ZnGaInO4 in No. 160, mercury incorporated on the gallium sublattice, site fraction 1/4 by PBE0 => calculated gap between the highest occupied and lowest unoccupied levels 1.722 eV, highest spin moment of any atom 0.284 μB
PdAs2 in No. 15, gold incorporated on the palladium sublattice, site fraction 1/18 by PBE => calculated largest eigenvalue gap in the neighborhood of the Fermi level 0.300 eV, calculated gap between the highest occupied and lowest unoccupied levels 0.000 eV
WSiC2(11-20) surface in No. 160, 7.8 Å thick film by PBEsol => work function φ 4.78 eV
Al2InP2As in No. 156 by r²SCAN0 => calculated largest eigenvalue gap in the neighborhood of the Fermi level 3.141 eV, calculated gap between the highest occupied and lowest unoccupied levels 3.141 eV
ZnHgMgTe3(11-20) surface in No. 156, 4.5 Å thick film by PBE => electron affinity (EA) 2.98 eV
Ni2CoFe2 in No. 139, silver incorporated on the nickel sublattice, site fraction 1/10 by PBEsol => lattice parameter a 2.492 Å, lattice parameter c 17.62 Å, average distance from the impurity site to the 12 nearest atoms 2.563 Å, relative change in volume per atom 2.648 %
rock-salt AgCl in Fm-3m, (001) surface, 11.2 Å film by PBE0@PBE => calculated smallest direct gap 4.571 eV [lab value: bulk AgCl (Fm-3m): smallest direct gap = 5.15 eV]
wurtzite GaN in P63mc, Si substituting for N, 1 in 18 by PBEsol (remark: doubtful: the moment doesn't fit the electron count, so bands are partly filled on this k-mesh) => net spin magnetisation per cell 0.755 μB, highest spin moment of any atom 0.226 μB
Sn4Ge8Se3STe8 in No. 156 by PET-MAD-S 1.6 (machine-learned potential) => formation energy -0.16 eV atom⁻¹
ZrHf2Se3S3, 2D sheet by HSE06@PBE => ionization potential 6.33 eV
Na2SO4-V by PBE0 => calculated largest eigenvalue gap in the neighborhood of the Fermi level 7.873 eV, calculated gap between the highest occupied and lowest unoccupied levels 7.873 eV
B2 FeRh in Pm-3m by r2SCAN => total magnetic moment per atom 2.18 Bohr magnetons per atom [lab value: saturation moment per atom = 1.85 μB (CsCl-type, polycrystal, 52.0 at.% Rh; high-temperature ferromagnetic phase, extrapolated to 0 K, magnetization)]